Computed values

Li3NbS2Se2 (Cmm2) was studied in HSE06, where its maximum distance from Nb to its first-shell neighbors equals 2.391 angstrom. Within r2SCAN+D3(BJ), Zr2NbReS8 (Imm2) is found to have a maximum distance from Nb to its first-shell neighbors of 2.499 angstrom.